compound & case & functional & remark & result \\
\hline
fluorinated bixbyite In2O3(111), with 10.1 F per nm² & recoil ejection of O from the surface, kick along the outward normal to the O atom, which has 4 O-In bonds to the surface and lies 2.36 Å below the highest atom, 1.78 nm² cell at 0 K & PBEsol on r2SCAN geometries & not checked against measurements & frozen-atom removal energy (to take neutral O far away with every atom frozen) 6.89 eV \\
bare amorphous HfO2 & recoil ejection of Hf from the surface, kick along the outward normal to the Hf atom, which has 5 Hf-O bonds to the surface and lies 1.85 Å below the highest atom, 1.19 nm² cell at 0 K & HSE06 on r2SCAN geometries & not checked against measurements; a learned potential made the glass & frozen-atom removal energy (to take neutral Hf far away with every atom frozen) 23.29 eV \\
clean Cu(111) + 4.6 O/nm² & recoil ejection of CuO from the surface, kick along the outward normal to the group CuO as a whole with ligands that it shared with its neighbours, which has 9 Cu-Cu and 2 O-Cu bonds to the surface and whose Cu lies 1.10 Å below the highest atom, 0.66 nm² cell at 0 K & r2SCAN+rVV10 on r2SCAN geometries & the same calculation in r2SCAN missed its lab check on differences between elements' cohesive energies & frozen-atom removal energy (to take neutral CuO far away with every atom frozen) 6.72 eV \\
free monolayer of h-BN & recoil ejection of N from the surface, kick 25° from the outward normal at a random open azimuth to the N atom, which has 3 N-B bonds to the surface and is outermost, 4.06 nm² cell at 0 K & r²SCAN & not checked against measurements & frozen-atom removal energy (to take neutral N far away with every atom frozen) 13.19 eV \\